Simulation summary

CrCu2GaO4 [C2/m], Ni substitutional on Cu (Ni_Cu), 1-in-8 replacement; r2SCAN; substitution energy: 0.6 eV
ordered GeS0.5Se0.5 [P3m1], Sb substitutional on Se (Sb_Se), 1-in-9 replacement; rVV10; substitution energy: 1.2 eV
Ca2Cl2NiO10Te4 [P-1], Bi substitutional on Te (Bi_Te) (4-fold site), 1-in-8 replacement; r²SCAN+rVV10; substitution energy: 0.4 eV
Sc5GaN6 [Pmmm], C substituting for N (site 2 of 4), 1 in 24; r2SCAN; substitution energy: 3.8 eV
Al3CoCuNi [P4mm], Fe substitutional on Ni (Fe_Ni), 1-in-4 replacement; r²SCAN+rVV10 (remark: doubtful: it includes the strain energy of another functional's geometry); substitution energy: 0.9 eV
BeHg3S4 [I-42m], Cd substituting for Hg (site 1 of 2), 1 in 24; r²SCAN+D4; substitution energy: -1.2 eV
LaPPd [P63/mmc], Pt substitutional on Pd (Pt_Pd), 1-in-8 replacement; MACE-MPA-0 (machine-learned potential); substitution energy: -0.3 eV
Mn3Ni2O8 [C2/m], Sb substitutional on Ni (Sb_Ni), 1-in-8 replacement; r2SCAN (remark: doubtful); substitution energy: 2.0 eV
HfPt2SSe5 [P3m1], Te substitutional on Se (Te_Se) (site 5 of 5), 1-in-20 replacement; LDA (remark: doubtful: it includes the strain energy of another functional's geometry); substitution energy: 0.9 eV
Au3In4Sb2 [P3m1], Ni substitutional on Au (Ni_Au) (next to 7 In and 1 Sb), 1-in-12 replacement; MACE-MPA-0 (machine-learned potential); substitution energy: 0.3 eV
Pb3S2Se3Sn2 [R3m], Bi substitutional on S (Bi_S) (next to 6 Pb), 1-in-8 replacement; vdW-DF3-opt1 (remark: doubtful: it includes the strain energy of another functional's geometry); substitution energy: 2.2 eV
BLiO3Sr [P21/c], Ga substitutional on B (Ga_B), 1-in-4 replacement; SevenNet-0 (machine-learned potential); substitution energy: 3.6 eV